Computed values

| compound | space group | system | functional | calculated smallest direct gap [eV] |
|---|---|---|---|---|
| BaSr₂CaSe₄ | Cmmm, orthorhombic | +0.75% biaxial strain parallel to (010) | GGA-PBEsol | 1.904 |